First-principles data

G0W0@ωB97X-D3(BJ)//ωB97X-D3(BJ) predicts that gaseous SiF3(iPr-amd) (name: (N,N'-diisopropylacetamidinato)trifluorosilane) has a binding energy of occupied level 7 (counted from the highest, with levels of like energy grouped) of 13.2 eV, a binding energy of occupied level 8 (counted from the highest, with levels of like energy grouped) of 13.4 eV, a binding energy of occupied level 9 (counted from the highest, with levels of like energy grouped) of 13.6 eV, a binding energy of occupied level 10 (counted from the highest, with levels of like energy grouped) of 13.9 eV, a binding energy of occupied level 11 (counted from the highest, with levels of like energy grouped) of 13.9 eV and a binding energy of occupied level 12 (counted from the highest, with levels of like energy grouped) of 14.5 eV.
G0W0@ωB97X-D3(BJ)//ωB97X-D3(BJ) predicts that gaseous CoCp(NMe3) (name: (cyclopentadienyl)(trimethylamine)cobalt) (remark: not checked against measurements) has a binding energy of occupied level 7 (counted from the highest, with levels of like energy grouped) of 7.9 eV, a binding energy of occupied level 8 (counted from the highest, with levels of like energy grouped) of 8.8 eV, a binding energy of occupied level 9 (counted from the highest, with levels of like energy grouped) of 9.1 eV, a binding energy of occupied level 10 (counted from the highest, with levels of like energy grouped) of 10.8 eV, a binding energy of occupied level 11 (counted from the highest, with levels of like energy grouped) of 11.0 eV and a binding energy of occupied level 12 (counted from the highest, with levels of like energy grouped) of 12.0 eV.
G0W0@ωB97X-D3(BJ)//ωB97X-D3(BJ) gives gaseous Pt(PF3)4 (name: tetrakis(trifluorophosphine)platinum) (remark: not checked against measurements) a binding energy of occupied level 7 (counted from the highest, with levels of like energy grouped) of 17.7 eV, a binding energy of occupied level 8 (counted from the highest, with levels of like energy grouped) of 18.8 eV, a binding energy of occupied level 9 (counted from the highest, with levels of like energy grouped) of 19.4 eV, a binding energy of occupied level 10 (counted from the highest, with levels of like energy grouped) of 19.7 eV, a binding energy of occupied level 11 (counted from the highest, with levels of like energy grouped) of 22.8 eV and a binding energy of occupied level 12 (counted from the highest, with levels of like energy grouped) of 22.9 eV.
G0W0@ωB97X-D3(BJ)//ωB97X-D3(BJ) gives gaseous TiCp2 (name: bis(cyclopentadienyl)titanium) (remark: not checked against measurements) a binding energy of occupied level 7 (counted from the highest, with levels of like energy grouped) of 13.4 eV, a binding energy of occupied level 8 (counted from the highest, with levels of like energy grouped) of 13.6 eV, a binding energy of occupied level 9 (counted from the highest, with levels of like energy grouped) of 17.3 eV, a binding energy of occupied level 10 (counted from the highest, with levels of like energy grouped) of 17.8 eV, a binding energy of occupied level 11 (counted from the highest, with levels of like energy grouped) of 22.3 eV and a binding energy of occupied level 12 (counted from the highest, with levels of like energy grouped) of 26.7 eV.
G0W0@ωB97X-D3(BJ)//ωB97X-D3(BJ) predicts that gaseous MoF5 (name: molybdenum pentafluoride) (remark: not checked against measurements) has a binding energy of occupied level 7 (counted from the highest, with levels of like energy grouped) of 17.2 eV, a binding energy of occupied level 8 (counted from the highest, with levels of like energy grouped) of 17.5 eV, a binding energy of occupied level 9 (counted from the highest, with levels of like energy grouped) of 18.2 eV, a binding energy of occupied level 10 (counted from the highest, with levels of like energy grouped) of 18.2 eV, a binding energy of occupied level 11 (counted from the highest, with levels of like energy grouped) of 18.8 eV and a binding energy of occupied level 12 (counted from the highest, with levels of like energy grouped) of 35.9 eV.
G0W0@ωB97X-D3(BJ)//ωB97X-D3(BJ) gives gaseous MoCl3(NMe2) (name: trichloro(dimethylamido)molybdenum) (remark: not checked against measurements) a binding energy of occupied level 7 (counted from the highest, with levels of like energy grouped) of 11.9 eV, a binding energy of occupied level 8 (counted from the highest, with levels of like energy grouped) of 12.3 eV, a binding energy of occupied level 9 (counted from the highest, with levels of like energy grouped) of 12.6 eV, a binding energy of occupied level 10 (counted from the highest, with levels of like energy grouped) of 12.9 eV, a binding energy of occupied level 11 (counted from the highest, with levels of like energy grouped) of 13.2 eV and a binding energy of occupied level 12 (counted from the highest, with levels of like energy grouped) of 13.2 eV.
G0W0@ωB97X-D3(BJ)//ωB97X-D3(BJ) gives gaseous BBr3(NCMe) (name: (acetonitrile)tribromoboron) a binding energy of occupied level 7 (counted from the highest, with levels of like energy grouped) of 15.3 eV, a binding energy of occupied level 8 (counted from the highest, with levels of like energy grouped) of 17.9 eV and a binding energy of occupied level 9 (counted from the highest, with levels of like energy grouped) of 18.7 eV.
G0W0@ωB97X-D3(BJ)//ωB97X-D3(BJ) gives gaseous RuCl2Br (name: bromodichlororuthenium) (remark: not checked against measurements) a binding energy of occupied level 7 (counted from the highest, with levels of like energy grouped) of 11.4 eV, a binding energy of occupied level 8 (counted from the highest, with levels of like energy grouped) of 11.5 eV, a binding energy of occupied level 9 (counted from the highest, with levels of like energy grouped) of 12.0 eV, a binding energy of occupied level 10 (counted from the highest, with levels of like energy grouped) of 12.5 eV, a binding energy of occupied level 11 (counted from the highest, with levels of like energy grouped) of 12.6 eV and a binding energy of occupied level 12 (counted from the highest, with levels of like energy grouped) of 13.2 eV.
G0W0@ωB97X-D3(BJ)//ωB97X-D3(BJ) gives gaseous GeH2(iPr) (name: dihydrido(isopropyl)germanium) (remark: not checked against measurements) a binding energy of occupied level 7 (counted from the highest, with levels of like energy grouped) of 13.9 eV, a binding energy of occupied level 8 (counted from the highest, with levels of like energy grouped) of 14.4 eV, a binding energy of occupied level 9 (counted from the highest, with levels of like energy grouped) of 14.9 eV, a binding energy of occupied level 10 (counted from the highest, with levels of like energy grouped) of 15.7 eV, a binding energy of occupied level 11 (counted from the highest, with levels of like energy grouped) of 16.9 eV and a binding energy of occupied level 12 (counted from the highest, with levels of like energy grouped) of 17.5 eV.
G0W0@ωB97X-D3(BJ)//ωB97X-D3(BJ) predicts that gaseous P(SH)2 (name: bis(sulfanyl)phosphorus) (remark: not checked against measurements) has a binding energy of occupied level 7 (counted from the highest, with levels of like energy grouped) of 11.9 eV, a binding energy of occupied level 8 (counted from the highest, with levels of like energy grouped) of 12.8 eV, a binding energy of occupied level 9 (counted from the highest, with levels of like energy grouped) of 14.0 eV, a binding energy of occupied level 10 (counted from the highest, with levels of like energy grouped) of 14.9 eV, a binding energy of occupied level 11 (counted from the highest, with levels of like energy grouped) of 17.9 eV and a binding energy of occupied level 12 (counted from the highest, with levels of like energy grouped) of 18.5 eV.
G0W0@ωB97X-D3(BJ)//ωB97X-D3(BJ) predicts that gaseous GaMe(NiPr2) (name: (diisopropylamido)(methyl)gallium) (remark: not checked against measurements) has a binding energy of occupied level 7 (counted from the highest, with levels of like energy grouped) of 12.6 eV, a binding energy of occupied level 8 (counted from the highest, with levels of like energy grouped) of 13.5 eV, a binding energy of occupied level 9 (counted from the highest, with levels of like energy grouped) of 13.9 eV, a binding energy of occupied level 10 (counted from the highest, with levels of like energy grouped) of 14.1 eV, a binding energy of occupied level 11 (counted from the highest, with levels of like energy grouped) of 14.6 eV and a binding energy of occupied level 12 (counted from the highest, with levels of like energy grouped) of 14.8 eV.
G0W0@ωB97X-D3(BJ)//ωB97X-D3(BJ) gives gaseous VCl3(NMe2) (name: trichloro(dimethylamido)vanadium) (remark: not checked against measurements) a binding energy of occupied level 7 (counted from the highest, with levels of like energy grouped) of 12.0 eV, a binding energy of occupied level 8 (counted from the highest, with levels of like energy grouped) of 12.4 eV, a binding energy of occupied level 9 (counted from the highest, with levels of like energy grouped) of 12.5 eV, a binding energy of occupied level 10 (counted from the highest, with levels of like energy grouped) of 12.5 eV, a binding energy of occupied level 11 (counted from the highest, with levels of like energy grouped) of 12.8 eV and a binding energy of occupied level 12 (counted from the highest, with levels of like energy grouped) of 13.1 eV.